formula & symmetry & system & theory & remark & result \\
\hline
tetragonal MoW4O12 & I4/mmm, tetragonal & Ta_W, substitution level 1/8 & DFT (PBEsol) & doubtful & net spin moment of the cell 3.05 μB \\
orthorhombic chromium pentafluoride & Pbcm, orthorhombic & O_F (site 3 of 4), substitution level 1/20 & DFT (r2SCAN) & - & net spin moment of the cell 3 μB; largest spin moment on one atom 0.881 μB \\
hexagonal rubidium nickel tribromide & P63/mmc, hexagonal & neutral V_Ni, 30 atoms per supercell & DFT (PBEsol) & not the ground state & net spin moment of the cell 8 μB; largest spin moment on one atom 1.240 μB \\
monoclinic LaCa4B3O10 & Cm, monoclinic & Cl_O (site 2 of 6), substitution level 1/20 & DFT-LDA & - & net spin moment of the cell 1 μB; largest spin moment on one atom 0.205 μB \\
α-PbO2-type germania & - & Cu_Ge, substitution level 1/8 & r2SCAN+D3(BJ)-ATM & - & net spin moment of the cell 1.014 μB; largest spin moment on one atom 0.661 μB \\
Ba5Ta4O15 & P-3m1 & Sc substituting for Ta (3-fold site), 1 in 4 & DFT (r2SCAN) & - & net spin moment of the cell 2 μB; largest spin moment on one atom 0.633 μB \\
monoclinic FeAgS2O8 & C2/m, monoclinic & Ti_Fe, substitution level 1/4 & DFT (r2SCAN) & not the ground state & net spin moment of the cell 14 μB; largest spin moment on one atom 3.949 μB \\
CuSiO3 & Pmma & Cl substituting for O (2-fold site), 1 in 18 & r2SCAN+D3(BJ) & not the ground state & net spin moment of the cell 5 μB; largest spin moment on one atom 0.646 μB \\